Calculated properties

crystal; symmetry; functional; remark; E_form [eV per atom]; expt.
CoPtSi2; Pmc21; r²SCAN; -; -0.6; -
LiOsO3; R-3c; r²SCAN; doubtful: it includes the strain energy of another functional's geometry; -1.5; -
GaAl2Sb2As; Imm2; PBE; -; -0.2; -
Ga4PN3; Cm; PBEsol; doubtful: it relaxed to a cell whose proportions differ from the given one's by over 8%; -0.1; -
Ti2CuAl; P4/mmm; PBEsol; -; -0.2; -
BiSbTe3; R3m; PBE+D3(BJ); -; -0.2; -
In3Ga5Te2Se2S4; P3m1; PET-OMAD-S+D3(BJ) (machine-learned potential); -; -0.5; -
In6AlGaTe8; Amm2; LDA; doubtful: it includes the strain energy of another functional's geometry; -0.2; -
Al2B4N3P3; Cm; PBEsol; -; -0.4; -
magnesium zirconate (MgZrO3); R-3; PBE; doubtful; -3.1; -
SnGe5; C2/m; SevenNet-0 (machine-learned potential); -; 0.0; -
ScInN2; P4/mmm; PBEsol; -; -0.9; -
alpha-cristobalite SiO2; P41212; r2SCAN+D4; doubtful: it includes the strain energy of another functional's geometry; -3.1; formation enthalpy = -907.6 kJ/mol (low-cristobalite, 298 K)
Pd4GeSi3; Pm; PET-MAD-S 1.6 (machine-learned potential); -; -0.5; -
ZnAlGaSe4; I-4; PBEsol; -; -0.7; -
PtPdSi2; Pmn21; PBEsol; doubtful: it includes the strain energy of another functional's geometry; -0.7; -